First-principles data

gas-phase dissociation Ge(OMe)4 → Ge(OMe)3 + OCH3 / PBE0-D3(BJ)//ωB97X-D3(BJ) (remark: not checked against measurements) / dissociation energy at 0 K: 3.61 eV
wurtzite Al₀.₇₅Sc₀.₂₅N alloyed with Ga at 8.33% of the cation sites, (0001) film, +2% biaxial strain, Al₃₂Sc₁₂Ga₄N₄₈ SQS cell, homogeneous polarization switching via the h-BN-like structure / r2SCAN (remark: not checked against measurements) / ferroelectric switching barrier: 190.5 meV per formula unit / energy of the polarization-reversed state with respect to the starting state, for a fixed dopant arrangement: 4.7 meV per formula unit
polar orthorhombic (Pca21) HfO₂ with Zr on 25% of the cation sites, zero stress, one Hf₂₄Zr₈O₆₄ special quasirandom structure (SQS) / LDA (remark: not checked against measurements) / average high-frequency dielectric constant ε∞: 5.25
gas-phase dissociation MoO2Cl(OEt) → MoOCl(OEt) + O / ωB97M-V//ωB97X-D3(BJ) (remark: not checked against measurements; unsure, as CCSD(T) disagrees) / dissociation energy at 0 K: 6.04 eV
amorphous Ta2O5 with 4.7 OH per nm², carrying the product of O-H* + MoO2Cl2 → O-MoO2Cl* + HCl, reaction MoO2Cl* + H2 → MoHOCl(OH)*, 1.27 nm² cell / optB88-vdW//r2SCAN+rVV10 (remark: not checked against measurements; one patch of a glass that a learned potential made; the precursor's own reaction is doubtful; the reference surface relaxed to a lower form; the slab has a lower form) / transition-state level, with the zero of energy at the separated reactants: 1.53 eV / reaction energy from the separated reactants to the adsorbed products: 0.37 eV
reaction SiCl₂F₂(a) → SiCl₂F(a) + F(a) on RhSi(011) in the MnP structure with Si termination (axes b < a < c) / harmonic transition-state theory on r2SCAN+rVV10//rev-vdW-DF2 (remark: the same calculation in rev-vdW-DF2 missed its lab check on barriers; further bonds break past the saddle) / log10 of the rate constant of the forward reaction in s⁻¹ at 200 °C: 3.3 / log10 of the rate constant of the forward reaction in s⁻¹ at 300 °C: 4.8 / log10 of the rate constant of the forward reaction in s⁻¹ at 400 °C: 5.9 / log10 of the reverse rate constant in s⁻¹ at 300 °C, per site at unit coverages: -4.9 / log10 γ at 300 °C, γ = reaction probability per gas-surface collision: -7.6
the reaction MoO(NH)(OH)Cl2* → MoO(NH)(OH)Cl* + Cl* on Mo/N-terminated β-Mo2N(001) / harmonic transition-state theory on optB88-vdW//rev-vdW-DF2 (remark: the same calculation in rev-vdW-DF2 missed its lab check on barriers) / log10 of the rate constant of the forward reaction in s⁻¹ at 200 °C: 12.2 / log10 of the rate constant of the forward reaction in s⁻¹ at 300 °C: 12.3 / log10 of the rate constant of the forward reaction in s⁻¹ at 400 °C: 12.4 / log10 of the reverse rate constant in s⁻¹ at 300 °C, per site at unit coverages: 4.4
amorphous In-Ga-Zn-O (In:Ga:Zn = 1:1:4), Zn atom (neighbours O at 1.91, 1.98 and 2.06 Å; nearest metal Zn at 2.86 Å; 1.83 Å from the defect) with the most spin in its sphere at an O vacancy (charge +1; the missing O was bonded to 4 Zn; nearest metals Zn at 1.8 Å, Zn at 1.9 Å, Zn at 2.0 Å, Zn at 2.3 Å and Ga at 3.5 Å) / HSE06 on r2SCAN geometries (remark: not checked against measurements; a learned potential made the glass; the isotropic part lacks core polarization; this form is never the stable one in HSE06) / isotropic part of the ⁶⁷Zn hyperfine interaction: 231 MHz / principal value of A(⁶⁷Zn) with the smallest magnitude: 220 MHz / intermediate-magnitude principal component of the zinc-67 hyperfine interaction: 222 MHz / largest-magnitude principal value of the ⁶⁷Zn hyperfine tensor: 250 MHz
wurtzite AlN alloyed with Li and Si at 2.08% and 4.17% of the cation sites, respectively, zero stress, one Al₄₅Si₂LiN₄₈ special quasirandom structure (SQS) / HSE06 (remark: the same calculation in r2SCAN+rVV10 missed its lab check) / high-frequency dielectric constant perpendicular to the c axis: 4.14 / ion-clamped dielectric constant parallel to c: 4.32
one Na atom on free-standing monolayer GaSe with one Se vacancy in the upper face / r2SCAN+rVV10 (remark: this method missed its lab check) / Eb at the lowest-energy site, relative to the free atom (positive = bound): 1.87 eV / saddle-point energy for passing through, measured from the free-atom limit: 1.14 eV / E_f at the lowest-energy site (μ_Na = bulk Na): -0.74 eV / ΔETS for passing through the sheet (ref. bulk Na): 2.27 eV / energy of the lowest-energy site referenced to the adatom on the pristine sheet: -1.18 eV / energy at the top of the pass-through path measured from the adatom state on the pristine monolayer: 1.83 eV
(Mg, Ta) co-doped anatase TiO₂ (1 Mg_Ti + 2 Ta_Ti in 8 f.u.), stress-free, lowest-energy arrangement identified / PBEsol (remark: the same calculation in r2SCAN+rVV10 missed its lab check; these methods wrongly put other TiO2 phases below rutile) / relative phase energy E − E(rutile): -42.0 meV per formula unit
otherwise H-passivated Si(001)-2×1 surface, reaction SiH2Cl2(g) → SiH2Cl* + Cl* (dissociative adsorption; SiH2Cl goes to the Si atom and Cl to the Sb atom) at the two atoms of one dimer (bare Si and bare Sb), surface supercell of 2.36 nm² / HSE06-D3(BJ)//r2SCAN+rVV10 with a ωB97M-V cluster correction (remark: r2SCAN+rVV10 missed its lab check on barriers; other bonds change too; the surface rearranged as it relaxed) / activation barrier relative to the start of the reaction pathway: 1.33 eV / ΔE‡ measured from the infinitely separated reactants: 0.89 eV / backward reaction barrier: 0.91 eV / overall reaction barrier, maximum energy rise from any state to a subsequent state: 1.33 eV
tantalum (Im3̄m, #229), free-standing (111) slab, 0.67 nm thick,, number of atomic layers: 7, T: 300 K, transport axis: [101̄] / PBEsol on rescaled r2SCAN geometries (remark: not checked against measurements; functionals differ widely on its moments) / ballistic conductance per unit width G/W: 5.88 G₀/nm / specific ballistic conductance Gb/A: 0.687 ×10¹⁵ S/m² / (G_bal/A)/(G_bal/A)_bulk: 0.383 / σ/σ_bulk in the constant relaxation time approximation with τ = τ_bulk: 0.178
Zr substituting for Al at the Σ9 (221)[1-10] symmetric tilt grain boundary in CsCl-type NiAl, one Zr atom per 0.25 nm² of boundary, pulled along its normal at 0 K with the lateral lattice held, 56-site bicrystal 4.0 Å across at its narrowest with boundaries 14 Å apart, strain counted from the clean bicrystal's length / r2SCAN (remark: a lower structure of the boundary may exist; a rearranged structure's, as it gave way in part first, so it may depend much on the loading steps) / distance between the Al-Ni neighbours that the load stretches most (at the highest stress): 4.38 Å / radius of the largest void, to the nearest nucleus (at the highest stress): 2.4 Å / largest lateral slip between neighbouring atoms (at the highest stress): 0.8 Å
amorphous In-Ga oxide (In:Ga = 1:5), O atom (bonded to 3 Ga; 2.62 Å from the defect) at an O vacancy holding one H (charge +1; as H on metal; the missing O was bonded to 3 Ga; nearest metals Ga at 1.9 Å, Ga at 2.1 Å, Ga at 2.3 Å, In at 3.0 Å and Ga at 3.4 Å) / r2SCAN (remark: such values missed their lab check; a learned potential made the glass) / C_Q (e²qQ/h) of ¹⁷O: 6.83 MHz / quadrupolar asymmetry parameter ηQ: 0.33
[Co(C₂H₆O₇P₂)(H₂O)₄]+ in aqueous media, octahedral, singlet, ligand bound by 2 phosphoryl O, protonated at alcohol O and phosphoryl O ×2; ligand, in any protonation state: 1-hydroxyethane-1,1-diphosphonate / ωB97M-V/SMD//B3LYP-D4 with no outer waters / lowest Wiberg bond order from Co to the ligand's phosphoryl O: 0.42 / highest Wiberg bond order from Co to the ligand's phosphoryl O: 0.43 / minimum Co–water Wiberg bond order: 0.31 / largest Co–water Wiberg bond order: 0.36
cubic boron arsenide, silicon substitutional on arsenic (SiAs), charge state -1 / HSE06 / onsite force constant Φii of the silicon atom along any direction: 20.4 eV/Å²
bare W(110), surface W atom (bonded to 10 W, and to C of the adsorbate; level with the adsorbate-free surface's top heavy atom) beside intact adsorbed aniline, coverage 0.88 per nm² / r2SCAN+rVV10 / minimum W–W bond length: 2.68 Å / longest W–W bond length: 3.18 Å / distance from surface W to the bonded C atom of the adsorbate: 2.44 Å
Pd(110) + 2.3 Cl/nm² (adsorbed on the bare surface), removal of one surface atom as Pd(g), cell area 0.86 nm² / rev-vdW-DF2//r2SCAN+rVV10 (remark: not checked against measurements; an upper bound; its electronic state is in doubt; r2SCAN+rVV10's magnetism here may be an artefact) / removal energy at the easiest site found, with any ligands taken from the surface: 4.27 eV
HfZrO4 (Pc), Al on Zr's site, polar orthorhombic phase, Hf and Zr in alternate (001) planes, charge 0, spin 1/2, about C1 symmetry, nucleus: Zr with 7 O at 2.04 to 2.29 Å, 3.68 Å from the atom with the most spin / DD-PBE0 on HSE06 geometries (remark: a lower, rearranged state exists; the isotropic part is numerically unsure by about 3 MHz; the isotropic part lacks core polarization) / ⁹¹Zr isotropic hyperfine coupling constant: 2.75 MHz
a free-standing (010) film of 6 cation layers cut from polar orthorhombic (Pca21) ZrO2, polar axis c, with 2 × (O added as a peroxide) on each face per 27 Å² cell / LDA on r2SCAN+rVV10 geometries (remark: not checked against measurements) / surface formation energy (mean of both faces, relative to the crystal and free O2 at 0 K): 1.6 J m-2 / E − E_ref (ref.: bulk monoclinic P21/c with isolated O₂ at 0 K): 499.3 meV per cation / energy of the uncleaved crystal above the bulk monoclinic phase (space group P21/c): 40.1 meV per cation / oxygen adsorption energy E_ads per adatom in the peroxo configuration, with respect to the clean film and O₂ (exothermic if negative): -0.237 eV / absolute vacuum-level difference between the two surfaces: 0.02 eV
bare Ru(0001), tetraisopropoxohafnium adsorbed on a full inhibitor layer of (dimethylamino)trimethylsilane (bound by SiMe3(NMe2) → SiC5H14N* + ½ H2; 1.9 per nm²), 1.57 nm² cell / r2SCAN+rVV10 / shortest distance from the molecule's Hf to an inhibitor's H: 3.29 Å / Δz of the precursor's Hf from the undisturbed layer's top heavy atom, positive above it: 2.3 Å / net charge of the adsorbed molecule by Bader charge analysis: -0.01 e
OH- and NH-covered beta-phase Si₃N₄(0001) (6.0 and 6.0 per nm², respectively), surface O atom (bonded to Si, and to Si of the adsorbate; accepting an H bond from N; level with the adsorbate-free surface's top heavy atom) beside the adsorbed product of the step O-H* + SiMe3(NMe2) → O-SiMe3* + HNMe2, adsorbed at an areal density of 0.67/nm² / r2SCAN on r2SCAN+rVV10 geometries (remark: the surface is metastable, as it has a lower form; the product may have lower forms) / ground-state Bader charge of O: -1.65 e / O Bader charge (core-hole state, incl. hole charge): -0.94 e
H_i near the a-Al₂O₃/a-In₃GaZn₂O₈ interface, within amorphous In₃GaZn₂O₈, 6.8 Å off interface 2, attached to 1 O in charge state q = +1, to 1 In and 1 Zn in charge state q = -1 / HSE06 (remark: one site in one model) / total spin moment in charge state -1: 0.00 Bohr magnetons / minimum bond length at the H atom (H–Zn bond), charge state -1: 1.742 Å / Q(H) from IAO analysis, charge state -1: -0.38 e
gaseous La(OMe)3, name: trimethoxolanthanum / PBE0-D3(BJ)//ωB97X-D3(BJ) (remark: not checked against measurements) / vertical IP: 8.60 eV / adiabatic ionization energy (AIE): 8.12 eV / electron affinity (vertical): 0.40 eV / EA_adiab: 0.47 eV / negative-ion vertical detachment energy: 0.61 eV
SiHMe3 adsorbed on bare monoclinic HfO2(-111), adsorbed as the whole molecule, 0.76 per square nanometre / r2SCAN+rVV10 / shortest H-Hf bond length between adsorbate and surface: 2.16 Å / largest Si-H bond length change upon adsorption: 0.022 Å / largest Si-C bond length change upon adsorption: -0.014 Å
Si2N• dangling-bond center near the nitrided SiO₂/Si(001) interface, in the amorphous SiO₂, 2.0 Å away from interface 2 / HSE06 (remark: one site in one model) / total spin moment in charge state 0: 1 Bohr magnetons / minimum bond length at the N atom (N–Si bond), charge state 0: 1.725 Å / Q(N) from IAO analysis, charge state 0: -0.80 e / largest atomic Hirshfeld spin population, on N, charge state 0: 0.74 Bohr magnetons
Si dangling bond (backed by two Si and one O) with Sb in place of the Si near the interface of HfO2 on Si(001), 0.5 Å deep in Si, interface 1, top HfO₂/Si(001) interface / HSE06 (remark: one site in one model; not checked against measurements) / passivation reaction energy (negative if exothermic) exchanging atoms with rhombohedral Sb and Si (Fermi level at mid-gap of Si): -0.16 eV
amorphous In-Ga oxide (In:Ga = 2:1), O atom (bonded to 1 In and 2 Ga; 3.05 Å from the defect) at an O vacancy (charge +2; the missing O was bonded to 3 In and 1 Ga; nearest metals In at 2.1 Å, Ga at 2.1 Å, In at 2.4 Å, In at 2.7 Å and Ga at 3.1 Å) / HSE06 on r2SCAN geometries (remark: such values missed their lab check; a learned potential made the glass) / C_Q (e²qQ/h) of ¹⁷O: 4.18 MHz
HfSiO4 (I41/amd), Al on Si's site, charge 0, spin 1/2, about Cs symmetry, nucleus: Hf with 8 O at 2.09 to 2.35 Å, 2.35 Å from the atom with the most spin / r2SCAN on HSE06 geometries (remark: a lower, rearranged state exists; the isotropic part lacks core polarization) / isotropic hyperfine coupling constant of ¹⁷⁷Hf: -9.27 MHz / ¹⁷⁷Hf dipolar HFC A_dip (A∥ = A_iso + 2A_dip): -0.50 MHz
(111) face of bare copper, ordered monolayer of the alkyne C8H6 (R-C≡CH → RCC* + ½ H2, R = phenyl), grafting density 5.21 molecules/nm², 2 per simulation cell / optB88-vdW on rev-vdW-DF2 geometries (remark: not checked against measurements; noisy by about 0.05 eV) / work function of the bare surface: 5.08 eV
platinum dialuminide (Fm3̄m, #225), nitrogen interstitial (Nᵢ), N absorbed from N₂ gas into its preferred site, coordinated to 4 Al and 1 Pt / r2SCAN (remark: not checked against measurements; a lower, broken-up form of the interstitial isn't counted) / dissolution energy neglecting zero-point vibrations: 1.20 eV / solution energy E_sol including zero-point energy: 1.21 eV